Task: estimate the r2SCAN result for TiC on 1.8 nm HfO2 and 0.7 nm SiO2, oxygen plane with 3 C, contact plane with 4 Hf.
Answer: threshold voltage 0.373 V, log₁₀ of the leakage current density through the gate stack -4.25 A/cm², channel charge Q<sub>ch</sub>/q 4.82 10¹²/cm² and effective work function 4.58 eV

Task: estimate the r2SCAN result for the TiN/HfO<sub>2</sub> (2.75 nm)/SiO<sub>2</sub> (0.4 nm) gate stack with 1 La and 1 Sc in the cap plane, 3 vacancies in the oxygen plane and 4 vacancies in the contact plane.
Answer: threshold voltage 0.566 V, log₁₀ of the leakage current density through the gate stack -8.11 A/cm², channel charge Q<sub>ch</sub>/q 2.06 10¹²/cm² and effective work function 4.77 eV